First-principles data

Formula, Symmetry, Case, Method, Remark, Isotropic ⁹³Nb hyperfine coupling a [MHz]
monoclinic HfO2, P2_1/c, "complex of a niobium-for-hafnium substitution and a silicon-for-hafnium substitution (Nb_Hf–Si_Hf), charge -1, spin 1, about C1 symmetry, nucleus: Nb with 7 O at 2.10 to 2.31 Å, part of the defect and with the most spin", HSE06, "transition-metal guests' couplings missed their lab check; much of the isotropic part may be the PAW potential's error; the PAW potential put a test molecule's isotropic part far off; the orbital term is left out, and may be large", -238
beta-Ga2O3, C2/m, "Nb on Ga's site, charge +1, spin 1/2, on the Ga site with 6 O at a mean 2.00 Å, about Cs symmetry, nucleus: Nb with 6 O at 1.97 to 2.14 Å, part of the defect and with the most spin", HSE06, "transition-metal guests' couplings missed their lab check; much of the isotropic part may be the PAW potential's error; the PAW potential put a test molecule's isotropic part far off; the orbital term is left out, and may be large", -151